Computed values

Formula; System; Functional; Remark; Result
C_O with added H near the a-Al2O3/a-InGaZn4O7 interface; 1.9 angstroms inside the InGaZn4O7 (amorphous) from interface 1; TASK; "one site in one model; the glass itself may hold the carrier; the passivant doesn't stay bonded at the defect; includes a wider rearrangement of the stack; the same calculation in HSE06 missed its lab check"; 0/-1 CTL referenced to the VBM of amorphous InGaZn4O7 1.45 eV
V_O–N complex near the a-HfO2/a-InGaZn4O7 interface; 0.2 angstroms inside the HfO2 (amorphous) from interface 1; TASK; "one site in one model; includes a wider rearrangement of the stack; the same calculation in HSE06 missed its lab check"; "+4/+2 CTL referenced to the VBM of amorphous InGaZn4O7 0.68 eV; +2/+1 CTL referenced to the VBM of amorphous InGaZn4O7 1.58 eV; +1/-1 CTL referenced to the VBM of amorphous InGaZn4O7 1.65 eV"